Simulation summary

Q: What does DFT (PBEsol) give for TiFe2AlO6 (P4/mmm) (remark: doubtful)?
A: The formation energy is -1.23 eV atom⁻¹.

Q: What does DFT (r2SCAN) give for the V-Cu-Co compound V5CuCo4 (#123)?
A: The formation energy is 0.00 eV atom⁻¹.